{"formula": "NbTi3O8", "sg": "C2/m", "xc": "PBE", "shortest distance from Nb to its first shell of neighbours [Å]": 2.001, "longest distance from Nb to its first shell of neighbours [Å]": 2.023}